1. Al2ILa2 (P63/mmc), r2SCAN-relaxed structure: r²SCAN + spin-orbit coupling + Boltzmann transport with a constant relaxation time (remark: the same calculation in r2SCAN missed its lab check on Hall coefficients for a constant mean free path; without dispersion, so weakly bound layers or chains may lie too far apart; the mean Hall coefficient's sign depends on the scattering that is assumed; so anisotropic that a polycrystal's value can lie far from the mean) ordinary Hall effect (OHE) coefficient in a weak a-axis magnetic field at 295 K (negative for electrons) 0.286 ×10⁻¹⁰ m³/C, ordinary weak-field Hall coefficient at 295 K with the field along the c axis (negative for electron-like carriers) -3.24 ×10⁻¹⁰ m³/C, ordinary R_H at 295 K (low-field limit, directional average, negative if electron-like) -0.890 ×10⁻¹⁰ m³/C
2. clean GaAs(001)-β2(2×4), reaction H2S(g) → SH* + H* (dissociative adsorption; SH goes to the Ga atom and H to the As atom) at a threefold atom at the trench's edge and the dimer atom that it bears (bare Ga and bare As), 2.55 nm² cell: transition-state theory on RPBE//r²SCAN+rVV10 (remark: r2SCAN+rVV10 missed its lab check on barriers) log10 r (r in s⁻¹ per free site), from the gas phase at 1 Torr and 400 °C -1.2, log10 r (r in s⁻¹ per free site), from the gas phase at 1 Torr and 550 °C -0.5, log10 r (r in s⁻¹ per free site), from the gas phase at 1 Torr and 700 °C 0.0
3. InGaZnO4 (P2/m), Ag on Ga's site, with its cations ordered, in its lowest form at each charge: HSEsol (remark: the supercell may bias an open shell's anisotropy; not checked against measurements) lowest principal elastic dipole moment at charge +1 and E_F = E_v (positive sign: defect expands the lattice) 6.1 eV, intermediate principal component of the defect elastic dipole in charge state +1, Fermi energy at the valence-band maximum, positive for a defect that expands the host 9.4 eV, maximum principal elastic dipole, charge +1, E_F − E_VBM = 0 (positive for expansion) 11.6 eV
4. ISF on (111) in a chemically disordered fcc Cu0.75Pt0.25 alloy, segregation not included: PBEsol on r²SCAN geometries (remark: the same calculation in r2SCAN missed its lab check) excess energy of the fault per unit area 65.8 mJ/m²
5. a-In–Ga–Zn–O with cation ratio In:Ga:Zn = 10:1:1, O atom (bonded to 4 In; 3.44 Å from the defect) at interstitial H (charge +1; as a hydroxyl; nearest metals In at 2.6 Å, In at 2.6 Å, Ga at 2.7 Å, In at 3.1 Å and Zn at 3.2 Å): LAK on r²SCAN geometries (remark: such values missed their lab check; a learned potential made the glass) C_Q(¹⁷O) 1.43 MHz
6. a-In–Ga–Zn–O with cation ratio In:Ga:Zn = 1:1:2, O atom (neighbours Zn at 1.88 Å (which has 3 O), In at 2.12 Å (5 O), In at 2.19 Å (5 O); 2.44 Å from the defect) at an O vacancy (charge +2; the missing O was bonded to 1 In and 3 Zn; nearest metals In at 2.1 Å, Zn at 2.3 Å, Zn at 2.5 Å, Zn at 2.8 Å and Ga at 3.4 Å): r²SCAN (remark: such values missed their lab check; a learned potential made the glass) C_Q(¹⁷O) 6.44 MHz, EFG tensor asymmetry 0.39
7. reaction RhCp(CO)2(g) + 2 Al(CH3)3(g) → RhAl(s) + AlCp(g) + 2/3 CH2CHCCH(g) + 2 CO(g) + H2(g) + 10/3 CH4(g): ωB97M-V with measured sublimation enthalpies and rev-vdW-DF2's formation energy of the solid (remark: this method missed its lab check) ΔH(298 K) of reaction -0.35 eV
8. aqueous conversion of [Al(C4H4O6)(H2O)4]⁺ (octahedral, singlet, ligand bound by 1 alcohol O and 1 carboxyl O, protonated at alcohol O and carboxyl O) to [Al(C4H4O6)(H2O)5]⁺ (octahedral, singlet, ligand bound by 1 carboxyl O, protonated at alcohol O ×2), balanced by liquid water; ligand, in any protonation state: L-tartrate: PBE0-D3(BJ)/SMD//B3LYP-D4 with no outer waters (remark: not checked against measurements) ΔG° at 25 °C 19.6 kJ/mol
9. Ni adatom on a free-standing 1T-PtS2 monolayer containing a single top-layer S vacancy: r²SCAN+rVV10 (remark: not checked against measurements; assumes that the spin changes freely) permeation barrier through the sheet from the upper side, relative to the adsorption site where the atom lands 2.33 eV, crossing barrier from the lower face to the upper face, with the landed adatom as initial state 1.30 eV
10. gaseous VH, name: vanadium monohydride: binary-encounter-Bethe (BEB) theory on Hartree-Fock orbitals with an ωB97M-V threshold (remark: not checked against measurements; Hartree-Fock's electronic state may differ from DFT's) total electron ionization (EI) cross-section maximum 5.09 Å², electron energy at the ionization cross section maximum 49 eV
11. three-coordinated Si bonded to one Ge, one O and one Si near the interface of HfO2/SiO2 on Si0.75Ge0.25(001) biaxially strained to Si, 0.6 Å into the Si0.75Ge0.25 from interface 1, the upper (001) face of Si0.75Ge0.25 against SiO2, total charge 0, reaction: Si• + H2S → Si-SH + H: r²SCAN + transition-state theory with a kT/h prefactor (remark: one path at one site in one model; the released atom ends up bonded, not free; more than one step, with one saddle converged; not checked against measurements) log₁₀ of the forward reaction rate (s⁻¹) including zero-point energy at 125 °C 8.7, log₁₀ of the forward reaction rate (s⁻¹) including zero-point energy at 400 °C 10.7, log10 of the backward rate constant in s⁻¹, including ZPE correction, at 125 °C 7.9, log10 of the backward rate constant in s⁻¹, including ZPE correction, at 400 °C 10.2
12. gaseous GeI3, name: triiodogermyl radical: PBE0-D3(BJ)//ωB97X-D3(BJ) (remark: not checked against measurements; probably a little low, as the bonds to iodine come out too short) electron affinity at the fixed neutral geometry 2.91 eV, E(neutral) − E(anion) at the anion's equilibrium geometry 3.91 eV
13. gas-phase dissociative electron attachment e⁻ + SnH2Ph → SnHPh + H⁻: r²SCAN-D4//ωB97X-D3(BJ) (remark: not checked against measurements) E_th (thermochemical, 0 K) 1.34 eV
14. product complex (PC) for the ligand exchange NbCl5(g) + Al(CH3)3(g) → Nb(CH3)Cl4(g) + Al(CH3)2Cl(g), multiplicity: singlet: r²SCAN-D4//ωB97X-D3(BJ) (remark: not checked against measurements) H − H(separated reactants) at 298 K -109.1 kJ/mol
15. gaseous Si(iBu)Cl3, name: trichloro(isobutyl)silane: binary-encounter-Bethe (BEB) theory on Hartree-Fock orbitals with an ωB97M-V threshold (remark: not checked against measurements) electron-impact ionisation rate coefficient for Maxwellian electrons at kT = 2 eV 2.4e-16 m³/s, electron-impact ionisation rate coefficient for Maxwellian electrons at kT = 3 eV 2.7e-15 m³/s, electron-impact ionisation rate coefficient for Maxwellian electrons at kT = 5 eV 2.3e-14 m³/s, electron-impact ionisation rate coefficient for Maxwellian electrons at kT = 10 eV 1.4e-13 m³/s
16. B4 zinc oxide, F at the O position paired with Mg at the Zn position, charge +1, atom: O with 1 Mg at 1.94 Å and 3 Zn at 1.97 to 1.98 Å, 1.9 Å from the defect: r²SCAN ΔSCF (remark: such values missed their lab check) O 1s core-level shift (CLS) referenced to the ideal bulk crystal 0.37 eV, initial-state O 1s binding-energy shift with respect to the pristine crystal 0.17 eV, final-state term of the O 1s CLS (referenced to the defect-free bulk) 0.20 eV
17. gaseous CoF, name: cobalt monofluoride: B2GP-PLYP-D3(BJ)//ωB97X-D3(BJ) (remark: not checked against measurements) E(neutral) − E(anion) at the anion's equilibrium geometry 1.68 eV
18. Σ33(714)[11-2] symmetric tilt GB in bcc Mo: RPBE (remark: the same calculation in r2SCAN missed its lab check) γ_GB 1.999 J/m2
19. single Cu adatom on the W_0.75Zr_0.25 top layer of W(110): transition-state theory on PBEsol with r²SCAN+rVV10's prefactor (remark: not checked against measurements; the added element's arrangement is assumed) hop frequency per pathway in the easiest direction at 25 °C 0.32 s⁻¹, hop frequency per pathway in the easiest direction at 100 °C 130 s⁻¹, hop frequency per pathway in the easiest direction at 250 °C 130000 s⁻¹, hop frequency per pathway in the easiest direction at 400 °C 5.9e+06 s⁻¹
20. ruthenium (Ru) (P63/mmc), interstitial F: RPBE (remark: not checked against measurements) formation energy above that of the most favorable F site 1.40 eV
21. first transition state in the aqueous oxidation of the Ge-Ge bond of Ge(GeH3)(OH)2-GeH3 (a cluster model of germanium) by ClO⁻, 3 further explicit waters, etchant at 1 mol/L, multistep oxidation; at this point: Ge-O forms: ωB97M-V/SMD//B3LYP-D4 Wiberg bond order between the central Ge and the leaving Ge 0.93, intrinsic atomic orbital (IAO) charge on the Ge center 0.91 e, leaving-germanium IAO charge 0.26 e, Wiberg index of the developing Ge···O bond 0.11
22. CaPtSb (Pnma), r²SCAN geometry, b < a < c setting: r²SCAN + spin-orbit coupling + Boltzmann transport with a constant mean free path (remark: the same calculation in r2SCAN missed its lab check; a component's sign depends on the scattering that is assumed; so anisotropic that a polycrystal's value can lie far from the mean) ordinary Hall effect (OHE) coefficient in a weak a-axis magnetic field at 295 K (negative for electrons) 5.81 ×10⁻¹⁰ m³/C, weak-field ordinary Hall coefficient at 295 K with the magnetic field along the b axis -2.67 ×10⁻¹⁰ m³/C, ordinary weak-field Hall coefficient at 295 K with the field along the c axis (negative for electron-like carriers) 2.79 ×10⁻¹⁰ m³/C, ordinary R_H at 295 K (low-field limit, directional average, negative if electron-like) 1.98 ×10⁻¹⁰ m³/C
23. gas-phase dissociation HfCp(OH) → Hf(OH) + Cp: r²SCAN-D4//ωB97X-D3(BJ) (remark: not checked against measurements) BDE(0 K) 4.34 eV
24. boron carbide (B4C) (Cm), interstitial Ti: r²SCAN (remark: the spin is unsure; a lower state may be missing) Ti site-projected magnetic moment inside the PAW augmentation sphere, defect charge +3 0.65 Bohr magnetons, Ti site-projected magnetic moment inside the PAW augmentation sphere, defect charge +1 0.54 Bohr magnetons, Ti site-projected magnetic moment inside the PAW augmentation sphere, defect charge -1 0.52 Bohr magnetons